Computed values

- CaFe2BiO6 (R3), Mn substituting for Fe (site 2 of 2), 25% Mn: PBEsol+DMFT largest paramagnetic-state d-shell local moment at long times 4.486 μ_B, maximum short-time (τ = 0) d-shell moment 4.543 μ_B
- Mg7In (P-6m2), Sn substituting for Mg (site 2 of 3), 2.38% Sn: r2SCAN density of states within about 0.4 eV of the Fermi energy 0.392 states/eV per atom
- In₂Ga₃P₄As (Imm2): PBEsol V/N 22.6 Å^3/atom
- B27 titanium monosilicide, Sb_Ti defect, sublattice concentration 1/16: PBEsol density of states within about 0.4 eV of the Fermi energy 0.482 states/eV per atom